{"compound": "Mn2SbAs", "space_group": "No. 187", "method": "r2SCAN", "shear modulus G [GPa]": 34, "Young's modulus of elasticity [GPa]": 85}
{"compound": "TiGeF6", "space_group": "No. 198", "system": "start: r²SCAN", "method": "G0W0 from r²SCAN", "minimum direct gap from r²SCAN-based G₀W₀ [eV]": 7.49, "Eg,dir − Eg (G0W0 on r2SCAN) [eV]": 0.10}
{"compound": "trirutile Ta2VO6", "method": "r²SCAN+U", "net magnetization [μB per atom]": 0.00}
{"compound": "AgHgSe2", "space_group": "R-3m", "method": "the relaxation of a second structure type (r²SCAN+rVV10)", "DFT bandgap difference (chalcopyrite minus original structure) [eV]": 0.00, "volume change on transformation to the chalcopyrite structure [%]": 25.1}
{"compound": "silver copper oxide Ag2Cu2O3", "space_group": "No. 141", "method": "r²SCAN+U", "net magnetization [μB per atom]": 0.00}
{"compound": "(0001)-oriented Cs3Sb2Br6Cl3 surface", "space_group": "No. 164", "method": "r²SCAN+rVV10", "surface energy [J/m²]": 0.14}
{"compound": "Y2Mn2O5", "space_group": "P-3m1", "method": "r²SCAN+U", "net magnetization [μB per atom]": 0.00}
{"compound": "KBa2SrCrTiRu2O12", "space_group": "No. 67", "method": "r²SCAN+U", "calculated smallest direct gap [eV]": 0.23}